DFT results

When the band of the torsion of OH bonded to Hf (one mode per cell) at the reacting site before the step O-H* + HfBr4 → O-HfBr3* + HBr on hydroxylated m-HfO2(-111) with 2.3 terminal and 2.3 bridging OH groups per nm² (1.3 nm² cell) is calculated with rev-vdW-DF2 (remark: not checked against measurements), the IR intensity per cell with the field normal to the surface is 16 km/mol. We ran DFT-PBEsol on the band of the N-C stretch of CH3 bonded to N (mixed with the C-C stretch of CH3 bonded to C; skeletal bend at Hf bonded to Ge and three N; the lower in wavenumber of 2 such; 3 modes per cell) at the reacting site after the step Ge-H* + Hf(NEtMe)4 → Ge-Hf(NEtMe)3* + HNEtMe on H/Ge(100)-(2×1) at 1 ML coverage (one H on each dimerized Ge) (1.3 nm² cell) (remark: not checked against measurements; the product may have lower forms; rough, from few k-points) and found that its IR intensity per cell summed over both in-plane directions is 130 km/mol. When the gas-phase ion-pair formation e⁻ + RhCp(SMe2) → Rh(SMe2)⁺ + Cp⁻ + e⁻ is calculated with r²SCAN-D4//ωB97X-D3(BJ) (remark: not checked against measurements; a ground state's spin is unsure), the thermochemical reaction threshold ΔE(0 K) is 7.78 eV. When an intermediate of the gas-phase ligand exchange TaCl5 + BH3 → TaHCl4 + BH2Cl (singlet, with both the old and the new bonds) is calculated with ωB97M-V//ωB97X-D3(BJ) (remark: not checked against measurements), the enthalpy at 298 K with respect to the infinitely separated reactants is -72.0 kJ/mol. When random substitution of nitrogen by carbon in titanium nitride (TiN) [Fm-3m] (12.0 per 100 lattice sites, or 24% of the N sites, atoms at rest, averaged over directions) is calculated with r²SCAN + Kubo-Greenwood on PBEsol geometries (remark: not checked against measurements; over 15% unsure, as the sampled cells differ), the residual (zero-temperature) resistivity is 7.3 μΩ cm and the specific residual resistivity of the defects ρ_0/c is 0.61 μΩ cm per % of sites. We ran r²SCAN with semicore states on an O atom (bonded to 2 Ga and 1 Zn at 1.81 to 1.97 Å) in amorphous InGaZnO4 of low density (5.24 g/cm³) (defect-free, quenched sample 3) (remark: such values missed their lab check; a learned potential made the glass) and found that its ¹⁷O C_Q is 5.19 MHz. When Si at the Σ17 (410)[001] symmetric tilt grain boundary in fcc Cu (substituting for Cu, 1.26 solute atoms per nm²) is calculated with DFT (r2SCAN), the closest Si-Cu approach is 2.28 angstrom, the net Bader charge of the Si solute atom is 0.17 e and the change in grain boundary normal expansion with respect to the clean boundary is 0.01 angstrom. We ran r²SCAN+rVV10//rev-vdW-DF2 on the formation of acac_ads and H_ads from Hacac_ads on the Ru(0001) slab (Hacac: acetylacetone (enol), acac: acetylacetonate) (remark: not checked against measurements) and found that its ΔE of reaction with adsorbates at infinite separation is -0.67 eV. When the gas-phase oxygen transfer Rh(acac) + N2O → RhO(acac) + N2 (acac: acetylacetonate) is calculated with PW6B95-D3(BJ)//ωB97X-D3(BJ) (remark: the same calculation in ωB97M-V missed its lab check on activation energies; a ground state's spin is unsure), the Δ‡H at 298 K (triplet PES, referenced to separated reactants) is 34.2 kJ/mol. We ran DFT (r2SCAN) on the Σ25 (534)[11-2] symmetric tilt grain boundary in bcc Fe (remark: this method missed its lab check; r2SCAN probably overstates its magnetism) and found that its specific grain boundary energy is 1.151 J m⁻² and its boundary excess volume V_xs per unit area is 0.20 angstrom. We ran DFT-PBEsol on polar orthorhombic (Pca21) Hf0.5Zr0.5O2 with Sc on 6.25% of the cation sites and compensating vacancies on 1.56% of the O sites ((111) film at -1% biaxial strain, one quasi-random Hf15Zr15Sc2O63 cell, single domain, axis 1 the long one and 3 along the polarization as counted from fluorite) (remark: not checked against measurements) and found that its C11 is 388 GPa, its C22 is 384 GPa, its C33 is 383 GPa, its C23 is 134 GPa, its C13 is 127 GPa and its C12 is 162 GPa. When Pt(acac)2 on Pt(111) (acac: acetylacetonate) is calculated with r²SCAN+rVV10//rev-vdW-DF2 (remark: the same calculation in rev-vdW-DF2 missed its lab check), the ΔE_ads (negative for stable adsorption) is -3.20 eV and the formation energy (reference phases: Pt(s), CH4(g), H2O(g), H2(g)) is 10.54 eV.